Computed values

pristine Mo(110) compared to a-TiO2 with a surface OH density of 4.1 per nm², initial uptake of bis(acetylacetonato)dioxomolybdenum with no inhibitor, precursor at 10 Pa by transition-state theory on optB88-vdW//r²SCAN+rVV10 (no better than guessing on published processes) (remark: r2SCAN+rVV10 missed its lab check on sticking probabilities; first steps on ideal surfaces, not a film's selectivity; one patch of a glass that a learned potential made; this approach missed its lab check on selectivity; uptake on Mo(110) may be too high) -> log10 of the uptake rate on Mo(110) over that on TiO2 (150 °C) 0.0, log10 of the uptake rate on Mo(110) over that on TiO2 (250 °C) 0.0, log10 of the uptake rate on Mo(110) over that on TiO2 (350 °C) 0.3